Simulation summary

Y2AuTe (Cmcm)
functional: r2SCAN meta-GGA
shear modulus: 33 GPa
elastic modulus (E): 85 GPa

Cs2HfTe3O12 (R-3m)
functional: r2SCAN meta-GGA
shear modulus: 88 GPa
elastic modulus (E): 213 GPa

AlB2-type ScB2
functional: r2SCAN meta-GGA
clean-limit λL (r2SCAN, SOC-corrected where applicable): 41 nm
intrinsic coherence length ξ0 (r²SCAN, SOC-corrected where applicable): 6564 nm
product λ⟨ω²⟩ of EPC constant and mean square phonon frequency in r2SCAN, with any SOC correction: 1171 meV²
Allen-Dynes logarithmic average frequency ωln (r2SCAN, any SOC correction included): 53.6 meV

YBi3Te6 (R3m)
functional: strained cells' stresses (r2SCAN+rVV10)
input longitudinal modulus for the AMSET calculation: 54 GPa

Au2ZnAl2 (P-3m1)
functional: r2SCAN meta-GGA
magnetic moment: 0.00 Bohr magnetons per atom

In2Se2S (I4_1md)
functional: r2SCAN+rVV10
magnetic moment: 0.00 Bohr magnetons per atom

Li6Cd3Tl (P2_1/m)
functional: r2SCAN meta-GGA
RMS Fermi velocity vF,rms: 7.70 10⁵ m/s
a-axis plasma energy ħω_p: 4.72 eV
plasma frequency along the b axis: 5.68 eV
plasma frequency ωp along c: 4.49 eV

NaCu4S4 (P-3m1)
functional: r2SCAN meta-GGA
incompressibility: 66 GPa

AlS (R3m)
functional: r2SCAN+rVV10 with the gap of HSE06, with independent particles
k (film, λ = 633 nm): 0.00
film refractive index at 633 nm: 2.48

NaPb7 (Fm-3m)
functional: r2SCAN meta-GGA
magnetic moment: 0.00 Bohr magnetons per atom

Li2La2Si3 (Cmcm), (0 0 1) facet
functional: r2SCAN meta-GGA
work function Φ: 3.62 eV

CdBeS2 (I-42d), temperature: 300
functional: HSE06 hybrid DFT
lattice thermal conductivity (LTC) along the highest-LTC direction, HSE06-BTE, 300 K: 10.39 W/(m K)
isotropic average of κl at room temperature in the absence of isotopic disorder (HSE06 Boltzmann transport calculation): 9.81 W/(m K)
relative contribution of four-phonon processes to the scattering of heat-carrying modes at room temperature, from the Boltzmann transport equation with HSE06: 8.1 %
thermal-conductivity-weighted median phonon mean free path at room temperature from HSE06 BTE calculations: 235.7 nm
a-axis lattice thermal conductivity at room temperature (BTE, HSE06): 10.39 W/(m K)
κ_lat along the b axis at room temperature from the phonon Boltzmann equation in HSE06: 10.39 W/(m K)

GaTe (R3m)
functional: vdW-DF3-opt2
formation energy: -0.32 eV atom⁻¹
experiment: GaTe (C2/m): formation enthalpy = -0.40835 eV/atom (298 K, calorimetry)

In4Sb3Se (I-42m), (111) surface
functional: r2SCAN+rVV10
γ_surf: 0.41 J/m^2

YCI (C2/m)
functional: optB86b-vdW
magnetic moment: 0.00 Bohr magnetons per atom

ScHf4C5 (R-3m), (10-17) facet
functional: r2SCAN meta-GGA
γ_surf: 2.20 J/m^2

La4ZrN5 (I4)
functional: r2SCAN meta-GGA
incompressibility: 127 GPa

Y3CTe (Cmcm), (0 1 1) facet
functional: r2SCAN meta-GGA
work function Φ: 3.05 eV

RbPbI3 (Pnma)
functional: DD-RSH-CAM with spin-orbit coupling
theoretical band gap: 3.08 eV

RuZn3 (I4/mmm), nonmagnetic calculation
functional: r2SCAN meta-GGA
crystallographic density Dx: 9.17 g cm⁻³
atomisation energy per atom: 2.83 eV atom⁻¹
density of states at the Fermi level: 0.439 per eV per atom

Y2CoAl8 (P4/mmm)
functional: r2SCAN meta-GGA
theoretical band gap: 0.00 eV

Mg2ZnBN3 (P6_3/mmc)
functional: HSE06 hybrid DFT
a-axis lattice thermal conductivity at room temperature (BTE, HSE06): 40.26 W/(m K)
κ_lat along the b axis at room temperature from the phonon Boltzmann equation in HSE06: 40.26 W/(m K)
lattice thermal cond. κ_latt ∥ c (T = 300 K, HSE06, Boltzmann eq.): 17.68 W/(m K)
thermal-conductivity-weighted median phonon mean free path at room temperature from HSE06 BTE calculations: 47.0 nm
isotropic average of κl at room temperature in the absence of isotopic disorder (HSE06 Boltzmann transport calculation): 35.61 W/(m K)
relative contribution of four-phonon processes to the scattering of heat-carrying modes at room temperature, from the Boltzmann transport equation with HSE06: 8.0 %

Rh5Cu (P4/mmm)
functional: vdW-DF-cx
theoretical band gap: 0.00 eV

Ti5Si2C3 MAX phase, (01-18) facet
functional: r2SCAN meta-GGA
work function Φ: 3.44 eV